First-principles data

formula	symmetry	system	method	result
NbSSe	-	sheet, +2% biaxial strain in its plane	PET-OMat-S (machine-learned potential)	E(ε) − E(0) 9.376 meV atom⁻¹; avg. in-plane σ2D (tension > 0) 2.068 N/m
trigonal TiTa2AlC2	P3m1	+2.25% shear deformation between [11-20] and [0001]	PBEsol	average distance from each atom to its closest neighbor 2.242 Å; minimum first-shell distance around Ta 2.128 Å; longest Ta bond length in the first coordination shell 2.236 Å
orthorhombic Tl5VO4	Pmn2_1	-	PBE+U	V/N 26 Å³/atom
monoclinic Ta3VO10	Pm	at a pressure of 5 GPa	GLLB-SC	calculated minimum direct energy gap 3.055 eV